Simulation summary

formula & symmetry & system & theory & result \\
\hline
H-phase AlTi₂C & - & +4.5% (10-10) biaxial strain, out-of-plane dimension fixed & optPBE-vdW & density of electronic states g(E) within roughly 0.2 eV on either side of the Fermi level 0.377 states/eV per atom; energy relative to the unstrained structure 53.19 meV per atom; mean biaxial stress (tension positive) 12.07 GPa \\
lanthanum palladium platinum silicide La₂Pd₅PtSi & No. 8 & - & r²SCAN & density of electronic states g(E) within roughly 0.2 eV on either side of the Fermi level 0.369 states/eV per atom \\
lanthanum ruthenium aluminum oxide La₂RuAlO₆ & No. 148 & - & PBEsol & density of electronic states g(E) within roughly 0.2 eV on either side of the Fermi level 0.453 states/eV per atom; near-EF spin polarization -84.94 %; maximum local spin moment 0.703 μB \\
Pt-Pd compound Pt₇Pd & No. 225 & at p = 12 GPa & OFR2 & density of electronic states g(E) within roughly 0.2 eV on either side of the Fermi level 1.735 states/eV per atom \\
Ti-Fe-Pd compound TiFePd₂ & No. 139 & - & PBEsol & density of electronic states g(E) within roughly 0.2 eV on either side of the Fermi level 0.694 states/eV per atom; ⟨vF⟩ 3.603 10⁵ m/s; near-EF spin polarization -45.20 %; arithmetic mean of the Voigt and Reuss shear moduli 89.50 GPa; Hill-averaged Young's modulus 232.2 GPa; elastic stiffness c11 254.8 GPa \\
Mg4YSe5 & I4/mmm & on the lattice of Mg4ScSe5 & BLYP & density of electronic states g(E) within roughly 0.2 eV on either side of the Fermi level 0.190 states/eV per atom \\
HfWTi2Si4 & Pmm2 & at 3 GPa & HSE06 & density of electronic states g(E) within roughly 0.2 eV on either side of the Fermi level 0.350 states/eV per atom \\
hafnium telluride Hf₅Te₄ & No. 87 & - & MS1 & density of electronic states g(E) within roughly 0.2 eV on either side of the Fermi level 0.538 states/eV per atom \\
titanium selenide TiSe & No. 62 & uniaxial strain ε = +0.8% along [001] & PBEsol & density of electronic states g(E) within roughly 0.2 eV on either side of the Fermi level 0.551 states/eV per atom; energy relative to the unstrained structure 0.366 meV per atom; longitudinal stress in uniaxial tension (+) or compression (−) 0.890 GPa \\
Ag5Si & Amm2 & - & LDA & density of electronic states g(E) within roughly 0.2 eV on either side of the Fermi level 0.316 states/eV per atom \\
Co-Ag-Al compound CoAgAl₂ & No. 225 & at p = 2.5 GPa & PBEsol & density of electronic states g(E) within roughly 0.2 eV on either side of the Fermi level 0.558 states/eV per atom; ⟨vF⟩ 5.371 10⁵ m/s \\
Ga₂S₂Te & No. 71 & - & TM & density of electronic states g(E) within roughly 0.2 eV on either side of the Fermi level 0.192 states/eV per atom \\
W-Ru-Zn compound WRu₂Zn & No. 225 & - & vdW-DF3-opt1 & density of electronic states g(E) within roughly 0.2 eV on either side of the Fermi level 0.162 states/eV per atom; ⟨vF⟩ 4.841 10⁵ m/s; arithmetic mean of the Voigt and Reuss shear moduli 115.0 GPa; Hill-averaged Young's modulus 303.6 GPa; elastic stiffness c11 403.9 GPa; elastic stiffness c12 217.9 GPa \\
Zr-Nb-Ir compound Zr₃Nb₃Ir₂ & No. 25 & - & r²SCAN & density of electronic states g(E) within roughly 0.2 eV on either side of the Fermi level 0.816 states/eV per atom \\
niobium carbide NbC₂ & No. 191 & fixed NbB₂ cell & PBEsol & density of electronic states g(E) within roughly 0.2 eV on either side of the Fermi level 0.507 states/eV per atom; ⟨vF⟩ 7.635 10⁵ m/s \\
CsCl-type AlNi & - & - & r2SCAN-L & density of electronic states g(E) within roughly 0.2 eV on either side of the Fermi level 0.418 states/eV per atom; ⟨vF⟩ 7.261 10⁵ m/s \\
Zr-Pd-Ag compound ZrPdAg & No. 107 & - & PBEsol & density of electronic states g(E) within roughly 0.2 eV on either side of the Fermi level 0.472 states/eV per atom; ⟨vF⟩ 4.518 10⁵ m/s; arithmetic mean of the Voigt and Reuss shear moduli 51.02 GPa; Hill-averaged Young's modulus 137.5 GPa; elastic stiffness c11 182.9 GPa; elastic stiffness c12 154.7 GPa \\
Ni-Cu-Zn compound NiCu₆Zn & No. 123 & - & r²SCAN & density of electronic states g(E) within roughly 0.2 eV on either side of the Fermi level 0.343 states/eV per atom \\
CuAuSb₂O₂Se₂ & No. 115 & - & PBEsol & density of electronic states g(E) within roughly 0.2 eV on either side of the Fermi level 0.059 states/eV per atom \\
Ba2NiAl & R3m & on the lattice of Ba2PtAl & r2SCAN+rVV10 & density of electronic states g(E) within roughly 0.2 eV on either side of the Fermi level 1.113 states/eV per atom; ⟨vF⟩ 2.661 10⁵ m/s \\
Pt-Zn compound Pt₅Zn₃ & No. 65 & - & r²SCAN & density of electronic states g(E) within roughly 0.2 eV on either side of the Fermi level 0.511 states/eV per atom \\
iridium fluoride IrF₄ & No. 43 & +1% equibiaxial strain in (100) & LDA & density of electronic states g(E) within roughly 0.2 eV on either side of the Fermi level 0.748 states/eV per atom; near-EF spin polarization -82.87 %; maximum local spin moment 0.632 μB \\
NbAgGe2 & P4/nmm & - & WC & density of electronic states g(E) within roughly 0.2 eV on either side of the Fermi level 0.354 states/eV per atom \\
Zr-Ru-Mn-Al compound ZrRuMnAl & No. 216 & uniaxial strain ε = -0.8% along [001] & r²SCAN & density of electronic states g(E) within roughly 0.2 eV on either side of the Fermi level 0.801 states/eV per atom; ⟨vF⟩ 2.750 10⁵ m/s; near-EF spin polarization -35.52 %; maximum local spin moment 3.374 μB \\